Calculated properties

The band of the wag of H bonded to Ge and Si (mixed with the torsion of GeH2 bonded to Ge; one mode per cell) at the reacting site after the step Ge2H6(g) → Ge2H5* + H* (at neighbouring atoms of two dimers in one row (bare Si and bare Ge)) on bare silicon (001) surface with a 2×1 reconstruction (2.4 nm² cell) was studied in r²SCAN+rVV10 (remark: the product may have lower forms), where its share of the named motion in the band equals 55 %. The band of the bend of OH bonded to Si (mixed with the Si-O stretch of OH bonded to Si; the 2nd highest in wavenumber of 3 such; one mode per cell) at the reacting site after the step O-H* + SiMe2(NMe2)2 → O-SiMe(NMe2)2* + CH4 on amorphous SiO$_{2}$ surface model (OH coverage = 4.1 nm⁻²) (1.5 nm² cell) was studied in r²SCAN+rVV10 (remark: one small patch, and a learned potential made the glass; the product may have lower forms), where its share of the named motion in the band equals 63 %. Within r²SCAN+rVV10, the band of the Al-O stretch of OH bonded to two Al and Hf (mixed with the Hf-O stretch of OH bonded to Hf; one mode per cell) at the reacting site after the step O-HfCl3* + H2O → O-HfCl2(OH)* + HCl (earlier: HfCl4 binds at O-H and loses Cl as HCl) on hydroxylated (0001) surface of α-Al$_{2}$O$_{3}$ at a bridging OH coverage of 15.3 nm⁻² (1.4 nm² cell) (remark: the product may have lower forms; less sure, as it couples to atoms that were held) is found to have a share of the named motion in the band of 49 %. The band of the bend of NH bonded to Hf and Si (one mode per cell) at the reacting site after the step N-H* + Hf(NEtMe)4 → N-Hf(NEtMe)3* + HNEtMe on β-Si3N4(0001) with 6.0 NH2 and 6.0 NH per nm² (1.5 nm² cell) was studied in r²SCAN+rVV10 (remark: the product may have lower forms), where its share of the named motion in the band equals 54 %. Within r²SCAN+rVV10, the band of the skeletal bend at C bonded to two C and three Ru (one mode per cell) at the reacting site after the step RuCp2 → C10H9Ru* + H* (RuCp2 dissociates at a C-H bond of a ring) on Ru(0001) with hcp-site O at one-quarter-monolayer coverage in a (2×2) arrangement (1.0 nm² cell) (remark: the product may have lower forms) is found to have a share of the named motion in the band of 36 %.